Calculated properties

## (100) HfIr₈ surface (I4/mmm, tetragonal), film thickness 8.2 Å
DFT (PBEsol) results
density of states within about 0.2 eV of the Fermi level: 1.336 states/eV per atom

## (112̄0) ordered SnS₀.₂Te₀.₈ surface (R3̄m, rhombohedral), film thickness 4.4 Å
hybrid DFT (HSE06) results
electron affinity: 3.5 eV

## Cr3GaN (R-3m), Cd substituting for Ga, 1 in 7
r2SCAN+SOC results
substitution energy: 1.4 eV

## Zr4IrRh2Co (Pm)
DFT (PBEsol) results
calculated band gap: 0.0 eV

## BaGeOsO₆ (P312, trigonal)
DFT (PBEsol) results
density of states within about 0.4 eV of the Fermi level: 0.573 states/eV per atom

## RbKZnGe (Amm2, orthorhombic), Ba on the K site, 1-in-8 replacement
vdW-DF2 results
remark: doubtful
net spin moment of the cell: 0.000 μB
largest spin moment on one atom: 0.000 μB

## NaLi₅O₆ (R32, rhombohedral)
MACE-MPA-0+D3(BJ) (machine-learned potential) results
volume: 9 Å³/atom

## NdFe₂Si₂ (I4/mmm, tetragonal)
TASK results
net magnetic moment: 1.6 μB/atom

## Cu₂AlBS₄ (C2, monoclinic)
DFT (r2SCAN) results
volume: 16 Å³/atom

## AuAgF₅ (C2/c, monoclinic), Cd on the Ag site, 1-in-4 replacement
M06-SX results
calculated gap between filled and empty levels: 3.057 eV
net spin moment of the cell: 1 μB
largest spin moment on one atom: 0.682 μB

## (112̄0) PdNi₅ surface (P6̄m2, hexagonal), film thickness 7.6 Å
DFT (r2SCAN) results
density of states within about 0.2 eV of the Fermi level: 0.977 states/eV per atom
spin polarisation near the Fermi level: -70.66 %
largest spin moment on one atom: 1.009 μB

## ordered Sn₀.₂₅Si₁.₂₅Ge₀.₅C (Pmm2, orthorhombic), As on the C site (site 1 of 4), 1-in-16 replacement
r2SCAN+D3(BJ)-ATM results
density of states within about 0.4 eV of the Fermi level: 0.104 states/eV per atom

## Nb₁₄WZn (P4/mmm, tetragonal), neutral vacant Nb site (site 4 of 5), supercell size: 32 atoms, reference: pure elements
DFT (r2SCAN) results
formation energy: 3.3 eV

## EuPdP (P6₃/mmc, hexagonal)
DFT (PBEsol) results
volume: 20 Å³/atom

## (001) K₄InBr₅ surface (I4/m, tetragonal), film thickness 13.1 Å
WC results
electron affinity: 1.5 eV

## DyAgTe₂ (P4̄2₁m, tetragonal)
DFT-LDA results
net magnetic moment: 1.2 μB/atom